## BeS [P42/mnm, no. 136]
M08-HX results
theoretical band gap: 6.49 eV
experiment: BeS (F-43m): band gap 5.5 eV

## Al3InSe4 [P63mc, no. 186], at p = 4.5 GPa
DD-r2SCANH results
theoretical band gap: 1.69 eV

## SiSn [Imm2, no. 44], at p = 4 GPa
LC-ωPBE results
theoretical band gap: 4.36 eV

## ZnCaGeH [P4/nmm, no. 129]
DFT-r2SCAN results
theoretical band gap: 0.00 eV

## CuAg2Ca3 [Cmmm, no. 65]
DFT-HSE06 results
theoretical band gap: 0.00 eV

## InGa3AsBi3 [R3m]
HSE12 results
theoretical band gap: 0.00 eV

## Cd2CsRbAs2 [P-3m1, no. 164], keeping the RbCsZn2As2 lattice
DFT-PBEsol results
remark: doubtful: the gap is so narrow that the bands may be crossed or inverted
theoretical band gap: 0.03 eV

## TaNb2SiC4 [P3m1], at 4.5 GPa
HSE12s results
theoretical band gap: 0.00 eV